DFT results

Crystal; Symmetry; System; Functional; Remark; Result
Ca5P3F; P63/mcm; (10-10) surface plane, terminated by P over Ca, from the bulk band edges; DFT (r2SCAN); -; electron affinity χ 2.99 eV
MnRhP; P-62m; neutral vacant Mn site, Mn-rich conditions; DFT (r2SCAN); -; "unrelaxed defect formation energy 1.17 eV; change in total magnetic moment 3.8 μ_B"
TiO(SO4); C2/c; (010) surface, ending in 2 O over 2 O and Ti, from the bulk band edges; DFT (r2SCAN); -; ionization potential (IP) 8.49 eV
zinc diselenite (ZnSe2O5); Pbcn; O self-interstitial; DD-RSH-CAM; further charges may be stable; "ε(-2/0) − Ev 3.06 eV; Ec − ε(-2/0) 2.56 eV"
uranium diarsenide (UAs2); P4/nmm; (101) surface plane, terminated by As over As and U; DFT (r2SCAN); -; work function φ 4.93 eV
MnGaSe3; Pnma; (100) surface, ending in Se over Se and Mn; DFT (r2SCAN); -; work function φ 5.67 eV
Cs2Rb3Br5; C2/m; Ba on Rb's site, site 2a at 0 0 0; r2SCAN+rVV10 with HSE06 band edges; -; "ε(0/+1) − Ev 4.99 eV; donor ionization energy (0/+1) 0.21 eV"
In2MoO4(TeO3)2; P21/c; substitutional Sn on the In site, Wyckoff position 4e at (0.18, 0.74, 0.13); hybrid DFT (HSE06); -; "ε(0/+1) − Ev 3.18 eV; donor ionization energy (0/+1) 0.74 eV; acceptor ionization energy (-1/0) 3.58 eV; Ec − ε(-1/0) 0.34 eV"
Li2EuGeS4; I-42m; (101) surface plane, terminated by half a layer of Eu over S; DFT (r2SCAN); -; calculated E_gap at the surface 0.36 eV
cubic tripotassium antimonide; Fm-3m; (100) surface plane, terminated by half a layer of K over KSb; r2SCAN+rVV10; -; surface energy γ 0.42 J m-2
NiTe2; P-3m1; -; r2SCAN+rVV10; -; "energy per unit area required to peel a layer from the bulk 35.8 meV/Å^2; per-atom exfoliation energy 153 meV/atom; N(EF) of the monolayer 0.56 per eV per atom; work function of the layer 4.60 eV; single-layer thickness (outermost atoms, center to center) 2.74 Å"
beta-dimagnesium silicide; -; substitutional Sc on the Mg site; hybrid DFT (HSE06); further charges may be stable; "ε(0/+1) − Ev 0.56 eV; donor ionization energy (0/+1) 0.00 eV"
low quartz (silicon(IV) oxide); -; H-B pair (H_i–B_Si); hybrid DFT (HSE06); shallow levels aren't counted; upper limit of the stable charge-state range 1 e
silver pyrotungstate (Ag2W2O7); P-1; substitutional Cl on the O site, Wyckoff position 2i (0.17, 0.51, 0.7); hybrid DFT (HSE06); -; "ε(0/+1) − Ev 2.13 eV; donor ionization energy (0/+1) 0.73 eV; acceptor ionization energy (-1/0) 2.70 eV; Ec − ε(-1/0) 0.16 eV"
AgCuZnSnTe4; I-4; substitutional Al on the Sn site, in the growth limit that most favours this defect; r2SCAN+rVV10 with HSE06 band edges; -; defect formation energy at mid-gap 0.13 eV
CaSiN2; Pbca; (001) surface, ending in N over CaSi, N, N, CaSi, N, N and CaSi; DFT (r2SCAN); -; "energy of filled surface states above the top of the valence band 0.22 eV; depth of empty surface states below the conduction band minimum 0.60 eV; mean of the two principal surface stresses (tension positive) 0.9 N/m"